Calculated properties

## the gas-phase ligand exchange RhCl(PF3)2 + SiH(CH3)3 → RhH(PF3)2 + SiCl(CH3)3
ωB97X-D3(BJ) results
d(Rh-Cl) for the reacting bond of reactant 1: 2.26 Å
Mayer bond order in reactant 1 of the Rh–Cl bond involved in the reaction: 0.86
Hirshfeld atomic charge on rhodium in reactant 1: 0.13 e
separation between the Si and H atoms of the second reactant's reacting bond: 1.49 Å
BO_Mayer(Si–H) of the reacting bond in reactant 2: 0.94
Hirshfeld charge on Si in the second reactant: 0.36 e